Calculated properties

With rev-vdW-DF2, we obtain for trigonal palladium molybdenum telluride PdMoTe4 (P-3m1) (pressure: 0.5 GPa) a relative volume variation of -1.043 %.
With PBE+D3(BJ), we obtain for Mg2SnGeO6 (R3) (+1% biaxial strain in the (11-20) plane) (remark: doubtful) a directionally averaged hole effective mass (harmonic mean) of 2.048 m₀.